1. amorphous indium zinc oxide (In:Zn = 5:1 in atomic ratio) with interstitial hydrogen, EF at the CBM, referenced to ½H2: DD-PBE0 (remark: a learned potential made the glass; the activation energy is too high, to judge by measurements; some of HISS's saddles weren't converged) standard deviation over samples of the lowest formation energy plus long-range migration barrier (charge +1) 0.08 eV